Simulation summary

* pristine (001) facet of m-HfO2, Cl atom (bonded to Hf) of intact adsorbed HfCl4, surface concentration Γ = 0.95 nm⁻²: PBEsol ΔSCF on r2SCAN+rVV10 geometries (remark: not checked against measurements; the surface is metastable, as it has a lower form; partly dissociated, with a bond stretched by over 18%; a bond of the surface opens) Cl 2p3/2 binding energy shift relative to Cl bonded to Hf in gas-phase HfCl4 -2.34 eV